Pb2CdI6 (P-31m) | DD-RSH-CAM | calculated minimum direct energy gap 3.784 eV
SnGeMnTe4 (Cm) | rev-vdW-DF2+SOC | magnetic moment 0.54 μB/atom
Mg4RhAg (P4/mmm) | HISS+SOC | calculated band gap 0.00 eV
monoclinic Al2 Ga1 N3 (Cc) | r²SCAN (remark: without LO-TO splitting) | ω_max(Γ) 733 1/cm
hexagonal Al1 C2 Nb4 Ru1 (P-6m2) | GGA-PBEsol (remark: without LO-TO splitting) | ω_max(Γ) 652 1/cm
LaIrCu (Imma) | HSE | volume 18.5 A^3/atom
BaSr2CaTa2O9 (P-3m1) | GGA-PBEsol (remark: doubtful: the cell and its end members may not have kept one structure) | Ba3CaTa2O9–Sr3CaTa2O9 mixing energy (P-3m1 endmembers as reference) 8.276 meV/atom
trigonal C6 Ge2 Hf1 Ti3 (P3m1) | GGA-PBEsol | formation energy from the elements 0.08 eV atom⁻¹